Compound & Symmetry & System & Theory & Seebeck coefficient at 900 K and a carrier concentration of 1e+18 cm⁻³ [μV K⁻¹] & Seebeck coefficient at 900 K and a carrier concentration of 1e+19 cm⁻³ [μV K⁻¹] & Seebeck coefficient at 900 K and a carrier concentration of 1e+20 cm⁻³ [μV K⁻¹] & Seebeck coefficient at 900 K and a carrier concentration of 1e+21 cm⁻³ [μV K⁻¹] \\
\hline
LaAuO & P4/nmm, tetragonal & positive charge carriers (holes) & HSE06 with spin–orbit coupling & -140 & -79 & 225 & 155 \\
Rb2Bi2(SeO3)3F2 & Cm, monoclinic & n-type carriers & HSE06 with spin–orbit coupling & -686 & -488 & -296 & -125 \\
BaCaGeO4 & P21/m, monoclinic & positive charge carriers (holes) & HSE06 with spin–orbit coupling & 769 & 571 & 372 & 168 \\
TiP2S6 & Fdd2, orthorhombic & positive charge carriers (holes) & HSE06 with spin–orbit coupling & 755 & 556 & 358 & 157 \\